DFT results

Crystal & Case & Theory & Remark & Result \\
\hline
a-La$_2$Si$_2$O$_7$ & reaction La-O + HCl → La-Cl + H-O of one molecule with one La-O bond, at one 2.51 Å bond picked as typical, with the attacked La bonded to 7 O, and the leaving O to 1 Si and 2 La at angles of 97° and 136° to the bond & r²SCAN+rVV10 & a learned potential made the glass; other bonds change too; the molecule falls apart with no barrier; the attacked bond doesn't fully break; includes a lasting rearrangement of the glass & zero-point correction to the reaction energy (from the free gas and the empty glass) 0.15 eV \\
alpha-AlF$_3$ (01$\bar{1}$2), 5-fold coordinated site & ligand transfer F* + AlCl(CH3)2 → Cl* + AlF(CH3)2, which hands Cl to a top Al atom (originally bonded to 5 F), 1.92 nm² cell & r²SCAN+rVV10 & the ligand ends on another atom & zero-point correction to the reaction energy (from the separated reactants to the separated products) -0.01 eV \\
Ge(111) with a full layer of H, one on each top Ge atom & etch step (*Ge)SiH3 + H(g) → *Ge• + SiH4(g) (H• breaking the last Si-Ge back bond, from the Si side), 1.25 nm² cell & r²SCAN+rVV10 & - & zero-point correction to the reaction energy (from the separated reactants to the separated products) 0.17 eV \\
InAs(111)B-2×2 free of foreign adsorbates & reaction Zn(CH3)2(g) → ZnCH3* + CH3* (dissociative adsorption) at two atoms of one trimer (bare As and bare As), 1.92 nm² cell & r²SCAN+rVV10 & other bonds change too & zero-point correction to the reaction energy (from the separated reactants to the product) 0.07 eV \\
a-WO$_3$ & reaction W-O + H2S → W-SH + H-O of one molecule with one W-O bond, at one 1.93 Å bond picked as typical, with the attacked W bonded to 6 O, and the leaving O to 2 W at an angle of 109° to the bond & r²SCAN+rVV10 & a learned potential made the glass; its cells are open ones, with large voids; the attacked bond doesn't fully break & zero-point correction to the reaction energy (from the free gas and the empty glass) 0.16 eV \\
hydrogenated amorphous silicon, with 10% H (modelled as H12Si108) & reaction Si-Si + HBr → Si-Br + H-Si of one molecule with one Si-Si bond, at one 2.43 Å bond picked for a low product, with the attacked Si bonded to 4 Si, and the leaving Si to 4 Si at angles of 62°, 91° and 119° to the bond & r²SCAN+rVV10 & a learned potential made the glass; some cells of the glass have a lower form; the molecule falls apart with no barrier & zero-point correction to the reaction energy (from the free gas and the empty glass) 0.08 eV \\
bare monoclinic ZrO$_2$($\bar{1}$11) & reaction Zr(NMe2)4 → Zr(NMe2)3* + NMe2* (dissociative adsorption), 1.33 nm² cell & r²SCAN+rVV10 & other bonds change too & zero-point correction to the reaction energy (from the separated reactants to the product) -0.02 eV \\
Si$_{0.5}$Ge$_{0.5}$(100)-(2×1):Cl (one Cl per dimer atom) & etch step (*Ge)(*Si)(*SiCl)GeCl + H(g) → (*Ge)(*SiCl)GeHCl + *Si• (H• breaking the Ge-Si back bond, from the Ge side), at a site with one Ge that starts bonded to Cl at 2.16, Si at 2.41, Si at 2.47 and Ge at 2.44 Å, whose 2.41 Å bond breaks, 1.22 nm² cell & r²SCAN+rVV10 & one random arrangement of the alloy; other bonds change too & zero-point correction to the reaction energy (from the separated reactants to the product) 0.17 eV \\